Calculated properties

| compound | space group | theory | electron effective mass m* [m0] |
|---|---|---|---|
| Ba3Tc2O7 | I4/mmm | r2SCAN meta-GGA | 0.40 |
| OsNaOCl4 | C2/m | r2SCAN+rVV10 | 5.50 |
| CoSi64 | R-3m | r2SCAN meta-GGA | 0.53 |
| Pu3CaK4O12 | Im-3m | r2SCAN meta-GGA | 3.20 |
| GdFe(CN)6·4H2O | Cmcm | r2SCAN+rVV10 | 3.10 |
| MnK3H6 | Fm-3m | r2SCAN meta-GGA | 2.10 |
| IrCo2O6 | P42/mnm | r2SCAN+U | 3.00 |
| TlYS2O8 | C2/m | r2SCAN meta-GGA | 0.73 |
| Na3BiPu2Se6 | C2/m | r2SCAN+rVV10 | 20.00 |
| AlCaB3O7 | Cmme | r2SCAN meta-GGA | 0.97 |
| WSb2O6 | Aea2 | r2SCAN meta-GGA | 1.70 |
| NaBaAlF6 | Pna21 | r2SCAN meta-GGA | 0.56 |
| RbCaCrO4 | P21/m | r2SCAN+U | 5.00 |
| Sr2CuSe2O6Cl2 | P21/c | r2SCAN meta-GGA | 18.00 |
| MgBiS2Cl | C2/m | r2SCAN meta-GGA | 0.48 |
| MnTe2S6 | C2/m | r2SCAN+rVV10 | 2.30 |
| MgYTlCl6 | P-31c | r2SCAN+rVV10 | 3.10 |
| IrLi4O5 | I4/m | r2SCAN meta-GGA | 3.50 |
| NiFeP2O8 | R3 | r2SCAN+U | 8.20 |
| spinel CdY2Se4 | Fd-3m | r2SCAN+rVV10 | 0.22 |
| RaLiH3 | Pm-3m | r2SCAN meta-GGA | 0.34 |
| NH4B3O5 | C2/c | r2SCAN meta-GGA | 0.63 |
| LiZn4As3 | R-3m | r2SCAN meta-GGA | 0.23 |
| ThAu2K2Te4 | C2/m | r2SCAN+rVV10 | 0.46 |
| C13H8BrClFNO | P-1 | r2SCAN+rVV10 | 6.60 |
| vysotskite (palladium(II) sulfide) | - | r2SCAN meta-GGA | 0.43 |
| TiMnGeO6 | P42nm | r2SCAN+U | 0.71 |
| ZnRbSb | P-6m2 | r2SCAN+rVV10 | 0.09 |
| Y2BiH3 | C2/m | r2SCAN meta-GGA | 0.49 |
| Hg2RhF8 | P-1 | r2SCAN meta-GGA | 19.00 |
| spinel Sc2MgTe4 | - | r2SCAN+rVV10 | 0.45 |
| phosphorus nitride imide (PN2H) | P212121 | r2SCAN meta-GGA | 1.00 |